First-principles data

At the r2SCAN+D3(BJ) level, a neutral vacant Mo site (VMo) (site 1 of 2) in MoBaO3 (R-3m) (supercell size: 30 atoms, reference: pure elements) shows a formation energy of -0.5 eV. At the DFT-PBEsol level, a neutral vacant La site (VLa) in RhLaSb2 (C2/m) (supercell size: 32 atoms, reference: pure elements) shows a formation energy of 3.7 eV. According to PBEsol+D3(BJ), a neutral vacant Te site (VTe) (next to 3 Cd and 1 Mg) in Cd3MgSeTe3 (Amm2) (supercell size: 32 atoms, reference: pure elements) (remark: doubtful: it includes the strain energy of another functional's geometry) has a formation energy of 3.1 eV. At the DFT-r2SCAN level, a neutral vacant Al site (VAl) in a sheet of AlGeTe3 (supercell size: 40 atoms, reference: pure elements) shows a formation energy of 3.5 eV. At the DFT-r2SCAN level, a neutral Ag antisite on the S site (AgS) in AgS2 (Pa-3) (supercell of 24 atoms, under sulfur-rich conditions) shows a formation energy of 1.4 eV. According to revTPSS, a neutral Ta vacancy (site 1 of 3) in Ta6MoC7 (C2/m) (42-atom cell, from the pure elements) (remark: doubtful: it includes the strain energy of another functional's geometry) has a formation energy of 4.1 eV. According to DFT-HSE06, a neutral vacant W site (VW) in tungsten mononitride (Pm-3m) (supercell of 48 atoms, under nitrogen-rich conditions) (remark: doubtful: it includes the strain energy of another functional's geometry) has a formation energy of 4.1 eV. At the DFT (LDA) level, a neutral vacant In site (VIn) in InNb5 (P4/mmm) (supercell of 24 atoms, under indium-rich conditions) (remark: doubtful: it includes the strain energy of another functional's geometry) shows a formation energy of 3.1 eV. At the optB86b-vdW level, a neutral Sn-on-Au antisite in Zr6AuSn (Pm-3) (32-atom cell, from the pure elements) (remark: doubtful: it includes the strain energy of another functional's geometry) shows a formation energy of 0.0 eV. At the DFT-r2SCAN level, a neutral Cu antisite on the Mg site (CuMg) (next to 5 Cu and 3 Ir) in Cu2IrMg3 (P-3m1) (supercell size: 48 atoms, reference: pure elements) shows a formation energy of 0.8 eV. According to r2SCAN+SOC, a neutral Ti-on-Mo antisite (site 2 of 4) in a sheet of TiMo4S8Se2 (30-atom cell, from the pure elements) (remark: doubtful: it includes the strain energy of another functional's geometry) has a formation energy of -0.9 eV. According to DFT-HSE06, a neutral H interstitial in BeCd3S2Te2 (R3m) (32-atom cell, from the pure elements) (remark: doubtful: it includes the strain energy of another functional's geometry) has a formation energy of 2.3 eV. According to DFT-PBEsol, a neutral Co antisite on the Pd site (CoPd) in PdCo2 (P-62m) (supercell of 36 atoms, under palladium-rich conditions) has a formation energy of -0.3 eV. According to r2SCAN+D3(BJ)-ATM, a neutral F vacancy in BiSF (Pnma) (24-atom cell, from the pure elements) has a formation energy of 4.5 eV. At the DFT-r2SCAN level, a neutral vacant Al site (VAl) (next to 9 Al and 5 Co) in Al3Co2 (I4/mmm) (supercell of 25 atoms, under aluminum-rich conditions) shows a formation energy of 2.2 eV. At the SCAN level, a neutral vacant P site (VP) (site 1 of 4) in AlInPSb (Cm) (supercell size: 32 atoms, reference: pure elements) (remark: doubtful: it includes the strain energy of another functional's geometry) shows a formation energy of 2.3 eV. According to DFT-PBEsol, a neutral C interstitial in Ca6Pd2Ge (P31m) (27-atom cell, from the pure elements) has a formation energy of 0.9 eV. At the DFT-HSE06 level, a neutral vacant Ge site (VGe) (site 2 of 5) in Ge5Si5C2 (P1) (supercell size: 48 atoms, reference: pure elements) (remark: doubtful: it includes the strain energy of another functional's geometry) shows a formation energy of 1.5 eV. At the DFT-PBEsol level, a neutral vacant O site (VO) (6-fold site) in KH3O2 (P21/c) (supercell size: 24 atoms, reference: pure elements) shows a formation energy of 4.1 eV. At the DFT-PBEsol level, a neutral vacant O site (VO) (3-fold site) in lanthanum yttriate (P3m1) (supercell size: 30 atoms, reference: pure elements) shows a formation energy of 6.5 eV. According to DFT-HSE06, a neutral vacant In site (VIn) in In3Na (Pm-3m) (supercell of 32 atoms, under indium-rich conditions) (remark: doubtful: it includes the strain energy of another functional's geometry) has a formation energy of 0.5 eV. At the DFT-PBEsol level, a neutral Mg vacancy (next to 1 Bi, 10 Mg and 1 Nb) in Mg14NbBi (P-6m2) (48-atom cell, from the pure elements) shows a formation energy of 0.9 eV. At the SCAN+rVV10 level, a neutral Ca antisite on the Pb site (CaPb) in PbCaSr2Se4 (P2/m) (supercell size: 32 atoms, reference: pure elements) (remark: doubtful: it includes the strain energy of another functional's geometry) shows a formation energy of -3.5 eV. According to DFT-r2SCAN, a neutral As vacancy (site 1 of 6) in Al7As6Sb (R3m) (42-atom cell, from the pure elements) has a formation energy of 4.5 eV.